Computed values

According to DFT (r2SCAN), a near-interface Si vacancy at nitrided SiO2 on the polar faces of 4H-SiC (6.4 Å into the 4H-SiC from interface 2, the C face, (000-1), of 4H-SiC against nitrided SiO2, at a site bonded to 4 C) (remark: one site in one model; the same calculation in HSE06 missed its lab check) has an E(-1/-2) − E_V in terms of the 4H-SiC valence band edge of 1.96 eV and an E(-2/-3) − E_V in terms of the 4H-SiC valence band edge of 2.35 eV.

At the TASK level, silicon substituted for carbon near the interface of Al2O3 with the (0001) face of 4H-SiC (Al2O3/4H-SiC(000-1) (C face) interface 2, site in the 4H-SiC 3.2 Å from the interface, 4 Si neighbours) (remark: one site in one model; a metastable level in HSE06; the same calculation in HSE06 missed its lab check) shows an E(0/-1) − E_V in terms of the 4H-SiC valence band edge of 2.32 eV and an E(-1/-2) − E_V in terms of the 4H-SiC valence band edge of 1.67 eV.